Calculated properties

Compound & Functional & Remark & 200 °C forward rate constant per site at unit coverages, log10(k/s⁻¹) & 300 °C forward rate constant per site at unit coverages, log10(k/s⁻¹) & 400 °C forward rate constant per site at unit coverages, log10(k/s⁻¹) & log10 of the reverse rate constant in s⁻¹ at 300 °C, per site at unit coverages \\
\hline
reaction HCOOH* + Cl* → HCOO* + HCl* on the Ru(0001) surface & harmonic transition-state theory on rev-vdW-DF2 & this method missed its lab check on barriers & 3.0 & 4.7 & 5.8 & 11.2 \\